[PBE] Cd3In2GeO8 in Cm: shortest O nearest-neighbour distance = 1.796 Å, longest O bond length in the first coordination shell = 2.286 Å
[optB88-vdW] Ti3GeO8 in Cmmm, #65, (010) in-plane biaxial strain of -1.2%: calculated minimum vertical band gap = 1.523 eV
[PBE] Mg2CdZn2O5 in R3m: calculated VBM–CBM gap = 0.64 eV
[rev-vdW-DF2] Sn2SSe in Pmn21, +1% biaxial strain in the (010) plane: atomic volume = 26.5 Å3/atom
[PET-OMat-S (machine-learned potential)] FeCoPtNi in Pmmm (remark: without LO-TO splitting): highest phonon wavenumber at q = 0 (without LO–TO splitting) = 240 cm^-1
[GFN1-xTB (tight binding)] GeBi4Te7 in P-3m1, #164, pressure: 4 GPa: lowest zone-center optical phonon frequency (negative if imaginary) = -145.2 cm^-1
[TPSS] Rb2AgInBr6 in Fm-3m, #225: atomic volume = 34.2 Å3/atom
[PBEsol] Ga2AlPAs2 in I-4m2, #119, (100) in-plane biaxial strain of -1.2% (remark: doubtful): static dielectric constant = 13.1